DFT results

crystal & symmetry & case & functional & remark & E$_{form}$ [eV] \\
\hline
tetragonal UCaLiF8 & No. 82 & neutral He interstitial defect, 33-atom supercell, referenced to the pure elements & N12 & doubtful: it includes the strain energy of another functional's geometry & 0.38 \\